First-principles data

With r²SCAN, we obtain for an O atom (bonded to 1 In, 2 Ga and 1 Zn; 3.01 Å from the defect) at interstitial H (charge -1; as H on metal; nearest metals Ga at 1.5 Å, Ga at 2.5 Å, Ga at 2.6 Å, Zn at 3.2 Å and Ga at 3.4 Å) in InGaZnO4 in a low-density amorphous state at 5.53 g/cm³ (remark: not checked against measurements; a learned potential made the glass; usually not the lowest form at this charge; includes a lasting rearrangement of the glass; without the cell's charged background, about 0.2 eV higher per unit of positive charge; with the core hole its sign may differ) a ΔE_B(O 1s, initial state) with respect to the pristine-film O average of 0.68 eV and an initial-state O 1s core-level binding energy shift relative to the same atom in the defect-free structure of -0.29 eV.
Calculations on an O atom (bonded to 4 Zn; 3.78 Å from the defect) at interstitial H (charge -1; as a hydroxyl; nearest metals In at 2.3 Å, Zn at 2.4 Å, Zn at 2.6 Å, In at 2.7 Å and Zn at 2.7 Å) in amorphous In-Zn oxide (In:Zn = 1:3) with r²SCAN (remark: not checked against measurements; a learned potential made the glass; it may ionize in a larger cell; metals trap two of the electrons, and in HSE06 such forms are almost never as stable as charge +1; without the cell's charged background, about 0.2 eV higher per unit of positive charge; with the core hole its sign may differ) yield a ΔE_B(O 1s, initial state) with respect to the pristine-film O average of 0.09 eV and an initial-state O 1s core-level binding energy shift relative to the same atom in the defect-free structure of 0.17 eV.
With r²SCAN, we obtain for an O atom (bonded to 3 In and 1 Ga; 2.96 Å from the defect) at interstitial H (charge -1; as a hydroxyl; nearest metals In at 2.6 Å, Ga at 2.6 Å, Ga at 2.8 Å, In at 2.8 Å and In at 3.1 Å) in non-crystalline In–Ga–Zn oxide with [In]:[Ga]:[Zn] = 10:1:1 (remark: not checked against measurements; a learned potential made the glass; it may ionize in a larger cell; metals trap two of the electrons, and in HSE06 such forms are almost never as stable as charge +1; includes a lasting rearrangement of the glass; without the cell's charged background, about 0.2 eV higher per unit of positive charge; with the core hole its sign may differ) a ΔE_B(O 1s, initial state) with respect to the pristine-film O average of 0.38 eV and an initial-state O 1s core-level binding energy shift relative to the same atom in the defect-free structure of 0.07 eV.
With r²SCAN, we obtain for an O atom (bonded to 3 In and 1 Ga; 2.54 Å from the defect) at an O vacancy holding one H (charge -1; as H on metal; the missing O was bonded to 3 In and 1 Ga; nearest metals Ga at 1.6 Å, In at 2.3 Å, In at 2.6 Å, In at 3.0 Å and In at 3.6 Å) in amorphous ternary oxide containing indium and gallium in a mole ratio of 3 to 1 (remark: not checked against measurements; a learned potential made the glass; it may ionize in a larger cell; metals trap two of the electrons, and in HSE06 such forms are almost never as stable as charge +1; without the cell's charged background, about 0.2 eV higher per unit of positive charge; with the core hole its sign may differ) a ΔE_B(O 1s, initial state) with respect to the pristine-film O average of 0.38 eV and an initial-state O 1s core-level binding energy shift relative to the same atom in the defect-free structure of 0.09 eV.
With r²SCAN, we obtain for an O atom (bonded to 3 In and 1 Zn; 2.59 Å from the defect) at an O vacancy holding two H (charge +2; as one H on metal and a hydroxyl; the missing O was bonded to 2 In and 2 Zn; nearest metals In at 2.2 Å, In at 2.6 Å, Zn at 2.7 Å, Zn at 3.0 Å and In at 3.8 Å) in non-crystalline In–Ga–Zn oxide with [In]:[Ga]:[Zn] = 2:1:2 (remark: not checked against measurements; a learned potential made the glass; the structure isn't a minimum in HSE06; without the cell's charged background, about 0.2 eV higher per unit of positive charge; with the core hole its sign may differ) a ΔE_B(O 1s, initial state) with respect to the pristine-film O average of 0.27 eV and an initial-state O 1s core-level binding energy shift relative to the same atom in the defect-free structure of 0.18 eV.
Calculations on an O atom (bonded to 3 In; 2.83 Å from the defect) at an O vacancy holding one H (charge +1; as H on metal; the missing O was bonded to 3 In and 1 Ga; nearest metals In at 1.9 Å, In at 2.2 Å, In at 2.6 Å, Ga at 2.7 Å and In at 3.8 Å) in amorphous In-Ga-Zn oxide (In:Ga:Zn = 3:2:1) with r²SCAN (remark: not checked against measurements; a learned potential made the glass; without the cell's charged background, about 0.2 eV higher per unit of positive charge; with the core hole its sign may differ) yield a ΔE_B(O 1s, initial state) with respect to the pristine-film O average of -0.18 eV and an initial-state O 1s core-level binding energy shift relative to the same atom in the defect-free structure of 0.14 eV.
Calculations on an O atom (bonded to 1 In, 1 Ga and 1 Zn; 2.72 Å from the defect) at interstitial H (charge -1; as a hydroxyl; nearest metals Ga at 2.3 Å, In at 2.4 Å, In at 2.4 Å, Zn at 2.5 Å and Ga at 2.5 Å) in non-crystalline In–Ga–Zn oxide with [In]:[Ga]:[Zn] = 2:2:1 with r²SCAN (remark: not checked against measurements; a learned potential made the glass; it may ionize in a larger cell; metals trap two of the electrons, and in HSE06 such forms are almost never as stable as charge +1; without the cell's charged background, about 0.2 eV higher per unit of positive charge; with the core hole its sign may differ) yield a ΔE_B(O 1s, initial state) with respect to the pristine-film O average of -0.24 eV and an initial-state O 1s core-level binding energy shift relative to the same atom in the defect-free structure of -0.03 eV.
Calculations on an O atom (bonded to 1 In, 1 Ga and 1 Zn; 3.60 Å from the defect) at an O vacancy (charge 0; the missing O was bonded to 1 Ga and 2 Zn; nearest metals Zn at 1.5 Å, Ga at 1.6 Å, Zn at 1.8 Å, Zn at 3.4 Å and In at 3.6 Å) in non-crystalline In–Ga–Zn oxide with [In]:[Ga]:[Zn] = 1:1:4 with r²SCAN (remark: not checked against measurements; a learned potential made the glass; with the core hole its sign may differ) yield a ΔE_B(O 1s, initial state) with respect to the pristine-film O average of -0.21 eV and an initial-state O 1s core-level binding energy shift relative to the same atom in the defect-free structure of -0.02 eV.
Calculations on an O atom (bonded to 2 Ga and 1 Zn; 2.73 Å from the defect) at interstitial H (charge +1; as a hydroxyl; nearest metals Zn at 2.4 Å, Ga at 2.4 Å, Ga at 2.5 Å, Ga at 2.5 Å and Zn at 2.6 Å) in amorphous In-Ga-Zn oxide (In:Ga:Zn = 1:3:6) with r²SCAN (remark: not checked against measurements; a learned potential made the glass; includes a lasting rearrangement of the glass; without the cell's charged background, about 0.2 eV higher per unit of positive charge; with the core hole its sign may differ) yield a ΔE_B(O 1s, initial state) with respect to the pristine-film O average of 0.13 eV and an initial-state O 1s core-level binding energy shift relative to the same atom in the defect-free structure of -0.24 eV.
Calculations on an O atom (bonded to 2 Ga and 2 Zn; to 1 Ga and 2 Zn without the defect; 2.73 Å from the defect) at an O vacancy holding two H (charge 0; as two H on metals; the missing O was bonded to 2 Ga and 1 Zn; nearest metals Ga at 1.8 Å, Zn at 2.0 Å, Zn at 2.5 Å, Zn at 2.6 Å and Zn at 3.5 Å) in amorphous Ga-Zn oxide (Ga:Zn = 1:2) with r²SCAN (remark: not checked against measurements; a learned potential made the glass; includes a lasting rearrangement of the glass; with the core hole its sign may differ) yield a ΔE_B(O 1s, initial state) with respect to the pristine-film O average of 0.01 eV and an initial-state O 1s core-level binding energy shift relative to the same atom in the defect-free structure of 0.12 eV.
With r²SCAN, we obtain for an O atom (bonded to 2 In and 1 Ga; 2.76 Å from the defect) at an O vacancy holding two H (charge 0; as two H on metals; the missing O was bonded to 1 In and 2 Ga; nearest metals Ga at 1.9 Å, In at 2.4 Å, In at 3.1 Å, Ga at 3.3 Å and Ga at 3.4 Å) in amorphous ternary oxide containing indium and gallium in a mole ratio of 1 to 2 (remark: not checked against measurements; a learned potential made the glass; includes a lasting rearrangement of the glass; with the core hole its sign may differ) a ΔE_B(O 1s, initial state) with respect to the pristine-film O average of 0.04 eV and an initial-state O 1s core-level binding energy shift relative to the same atom in the defect-free structure of 0.06 eV.
Calculations on an O atom (bonded to 4 Zn; 2.92 Å from the defect) at an O vacancy holding one H (charge +1; as H on metal; the missing O was bonded to 2 Ga and 2 Zn; nearest metals Zn at 1.6 Å, Zn at 1.9 Å, Ga at 3.1 Å, Zn at 3.1 Å and Ga at 3.2 Å) in amorphous ternary oxide containing gallium and zinc in a mole ratio of 1 to 1 with r²SCAN (remark: not checked against measurements; a learned potential made the glass; includes a lasting rearrangement of the glass; without the cell's charged background, about 0.2 eV higher per unit of positive charge; with the core hole its sign may differ) yield a ΔE_B(O 1s, initial state) with respect to the pristine-film O average of 0.06 eV and an initial-state O 1s core-level binding energy shift relative to the same atom in the defect-free structure of -0.05 eV.
Calculations on an O atom (bonded to 4 In; 3.53 Å from the defect) at interstitial H (charge -1; as H on metal; nearest metals In at 1.8 Å, In at 2.2 Å, In at 2.8 Å, In at 3.4 Å and In at 3.5 Å) in amorphous In2O3 with r²SCAN (remark: not checked against measurements; a learned potential made the glass; usually not the lowest form at this charge; without the cell's charged background, about 0.2 eV higher per unit of positive charge; with the core hole its sign may differ) yield a ΔE_B(O 1s, initial state) with respect to the pristine-film O average of 0.21 eV and an initial-state O 1s core-level binding energy shift relative to the same atom in the defect-free structure of -0.03 eV.
With r²SCAN, we obtain for an O atom (bonded to 4 Zn; 2.91 Å from the defect) at an O vacancy holding one H (charge +1; as H on metal; the missing O was bonded to 2 In and 2 Zn; nearest metals Zn at 1.9 Å, In at 2.1 Å, In at 2.9 Å, Zn at 3.1 Å and Ga at 3.1 Å) in non-crystalline In–Ga–Zn oxide with [In]:[Ga]:[Zn] = 3:1:2 (remark: not checked against measurements; a learned potential made the glass; without the cell's charged background, about 0.2 eV higher per unit of positive charge; with the core hole its sign may differ) a ΔE_B(O 1s, initial state) with respect to the pristine-film O average of -0.14 eV and an initial-state O 1s core-level binding energy shift relative to the same atom in the defect-free structure of -0.11 eV.
Calculations on an O atom (bonded to 3 Ga; 3.38 Å from the defect) at interstitial H (charge +1; as a hydroxyl; nearest metals Ga at 2.4 Å, Zn at 2.4 Å, Ga at 2.6 Å, Ga at 3.1 Å and Ga at 3.2 Å) in amorphous ternary oxide containing gallium and zinc in a mole ratio of 5 to 1 with r²SCAN (remark: not checked against measurements; a learned potential made the glass; without the cell's charged background, about 0.2 eV higher per unit of positive charge; with the core hole its sign may differ) yield a ΔE_B(O 1s, initial state) with respect to the pristine-film O average of -0.12 eV and an initial-state O 1s core-level binding energy shift relative to the same atom in the defect-free structure of 0.14 eV.
With r²SCAN, we obtain for an O atom (neighbours Ga at 1.91 Å (which has 4 O), Ga at 1.95 Å (4 O), Zn at 2.01 Å (4 O), In at 2.29 Å (5 O); 2.62 Å from the defect) at an O vacancy (charge 0; the missing O was bonded to 2 In, 1 Ga and 1 Zn; nearest metals In at 1.4 Å, Ga at 1.6 Å, In at 2.5 Å, Zn at 2.6 Å and Ga at 3.7 Å) in non-crystalline In–Ga–Zn oxide with [In]:[Ga]:[Zn] = 1:3:2 (remark: not checked against measurements; a learned potential made the glass; with the core hole its sign may differ) a ΔE_B(O 1s, initial state) with respect to the pristine-film O average of 0.97 eV and an initial-state O 1s core-level binding energy shift relative to the same atom in the defect-free structure of 0.33 eV.
Calculations on an O atom (of a hydroxyl; neighbours In at 2.10 Å (which has 5 O), In at 2.23 Å (5 O), In at 2.30 Å (5 O); H at 0.974 Å; 0.97 Å from the defect) at interstitial H (charge -1; as a hydroxyl; nearest metals In at 2.4 Å, In at 2.7 Å, In at 2.7 Å, In at 2.7 Å and In at 2.8 Å) in amorphous ternary oxide containing indium and zinc in a mole ratio of 5 to 1 with r²SCAN (remark: not checked against measurements; a learned potential made the glass; it may ionize in a larger cell; metals trap two of the electrons, and in HSE06 such forms are almost never as stable as charge +1; without the cell's charged background, about 0.2 eV higher per unit of positive charge; with the core hole its sign may differ) yield a ΔE_B(O 1s, initial state) with respect to the pristine-film O average of 0.65 eV and an initial-state O 1s core-level binding energy shift relative to the same atom in the defect-free structure of 0.60 eV.
Calculations on an O atom (bonded to 4 In; 3.70 Å from the defect) at interstitial H (charge +1; as a hydroxyl; nearest metals Zn at 2.4 Å, In at 2.5 Å, In at 2.6 Å, In at 2.7 Å and In at 2.7 Å) in amorphous In-Ga-Zn oxide (In:Ga:Zn = 4:1:1) with r²SCAN (remark: not checked against measurements; a learned potential made the glass; without the cell's charged background, about 0.2 eV higher per unit of positive charge; with the core hole its sign may differ) yield a ΔE_B(O 1s, initial state) with respect to the pristine-film O average of -0.48 eV and an initial-state O 1s core-level binding energy shift relative to the same atom in the defect-free structure of -0.16 eV.
Calculations on an O atom (bonded to 1 In and 2 Ga; 2.77 Å from the defect) at interstitial H (charge -1; as a hydroxyl; nearest metals Ga at 2.3 Å, Ga at 2.4 Å, Ga at 2.5 Å, In at 2.5 Å and In at 2.8 Å) in non-crystalline In–Ga–Zn oxide with [In]:[Ga]:[Zn] = 2:3:1 with r²SCAN (remark: not checked against measurements; a learned potential made the glass; it may ionize in a larger cell; metals trap two of the electrons, and in HSE06 such forms are almost never as stable as charge +1; without the cell's charged background, about 0.2 eV higher per unit of positive charge; with the core hole its sign may differ) yield a ΔE_B(O 1s, initial state) with respect to the pristine-film O average of -0.71 eV and an initial-state O 1s core-level binding energy shift relative to the same atom in the defect-free structure of 0.02 eV.
Calculations on an O atom (bonded to 2 In and 1 Ga; 2.54 Å from the defect) at interstitial H (charge -1; as H on metal; nearest metals Zn at 1.7 Å, Zn at 1.8 Å, Zn at 1.9 Å, In at 3.3 Å and In at 3.3 Å) in non-crystalline In–Ga–Zn oxide with [In]:[Ga]:[Zn] = 5:1:3 with r²SCAN (remark: not checked against measurements; a learned potential made the glass; usually not the lowest form at this charge; without the cell's charged background, about 0.2 eV higher per unit of positive charge; with the core hole its sign may differ) yield a ΔE_B(O 1s, initial state) with respect to the pristine-film O average of -0.48 eV and an initial-state O 1s core-level binding energy shift relative to the same atom in the defect-free structure of -0.24 eV.
With r²SCAN, we obtain for an O atom (bonded to 3 In; to 4 In without the defect; 2.58 Å from the defect) at an O vacancy holding one H (charge +1; as H on metal; the missing O was bonded to 4 In; nearest metals In at 2.2 Å, In at 2.3 Å, In at 2.4 Å, In at 2.5 Å and In at 3.7 Å) in amorphous ternary oxide containing indium and gallium in a mole ratio of 1 to 1 (remark: not checked against measurements; a learned potential made the glass; without the cell's charged background, about 0.2 eV higher per unit of positive charge; with the core hole its sign may differ) a ΔE_B(O 1s, initial state) with respect to the pristine-film O average of -0.38 eV and an initial-state O 1s core-level binding energy shift relative to the same atom in the defect-free structure of -0.40 eV.
With r²SCAN, we obtain for an O atom (bonded to 3 Ga; 3.30 Å from the defect) at an O vacancy holding two H (charge +2; as one H on metal and a hydroxyl; the missing O was bonded to 4 Ga; nearest metals Ga at 1.8 Å, Ga at 2.1 Å, Ga at 2.2 Å, Ga at 2.4 Å and Ga at 3.3 Å) in Ga2O3 (amorphous) (remark: not checked against measurements; a learned potential made the glass; without the cell's charged background, about 0.2 eV higher per unit of positive charge; with the core hole its sign may differ) a ΔE_B(O 1s, initial state) with respect to the pristine-film O average of 0.16 eV and an initial-state O 1s core-level binding energy shift relative to the same atom in the defect-free structure of 0.44 eV.
With r²SCAN, we obtain for an O atom (bonded to 2 In, 1 Ga and 1 Zn; 2.50 Å from the defect) at an O vacancy holding one H (charge -1; as H on metal; the missing O was bonded to 3 In and 1 Zn; nearest metals In at 2.2 Å, In at 2.2 Å, Zn at 2.3 Å, In at 2.3 Å and Ga at 3.2 Å) in non-crystalline In–Ga–Zn oxide with [In]:[Ga]:[Zn] = 4:2:3 (remark: not checked against measurements; a learned potential made the glass; it may ionize in a larger cell; metals trap two of the electrons, and in HSE06 such forms are almost never as stable as charge +1; without the cell's charged background, about 0.2 eV higher per unit of positive charge; with the core hole its sign may differ) a ΔE_B(O 1s, initial state) with respect to the pristine-film O average of 0.14 eV and an initial-state O 1s core-level binding energy shift relative to the same atom in the defect-free structure of 0.56 eV.
With r²SCAN, we obtain for an O atom (bonded to 3 Ga; 3.11 Å from the defect) at an O vacancy (charge 0; the missing O was bonded to 3 Ga; nearest metals Ga at 1.5 Å, Ga at 1.6 Å, Ga at 2.2 Å, Ga at 3.5 Å and Ga at 3.9 Å) in amorphous ternary oxide containing indium and gallium in a mole ratio of 1 to 5 (remark: not checked against measurements; a learned potential made the glass; with the core hole its sign may differ) a ΔE_B(O 1s, initial state) with respect to the pristine-film O average of -0.64 eV and an initial-state O 1s core-level binding energy shift relative to the same atom in the defect-free structure of -0.42 eV.
Calculations on an O atom (bonded to 3 In and 1 Ga; 2.73 Å from the defect) at an O vacancy (charge 0; the missing O was bonded to 1 In and 2 Ga; nearest metals Ga at 1.6 Å, Ga at 1.6 Å, In at 2.1 Å, Zn at 3.2 Å and In at 3.2 Å) in amorphous In-Ga-Zn oxide (In:Ga:Zn = 2:1:1) with r²SCAN (remark: not checked against measurements; a learned potential made the glass; with the core hole its sign may differ) yield a ΔE_B(O 1s, initial state) with respect to the pristine-film O average of 0.13 eV and an initial-state O 1s core-level binding energy shift relative to the same atom in the defect-free structure of -0.05 eV.